We ran DD-RSH-CAM on a rhenium atom occupying an aluminum lattice site (Re$_{\mathrm{Al}}$) in rhombohedral AlF$_3$ (remark: this charge state isn't settled) and found that its nearest-neighbour Re–F distance, charge state +1 is 1.91 angstrom, its displacement of Re from the lattice site in charge state +1 is 0.00 angstrom, its nearest-neighbour Re–F distance, charge state 0 is 1.96 angstrom, its displacement of Re from the lattice site in charge state 0 is 0.01 angstrom, its nearest-neighbour Re–F distance, charge state -1 is 2.05 angstrom and its displacement of Re from the lattice site in charge state -1 is 0.01 angstrom.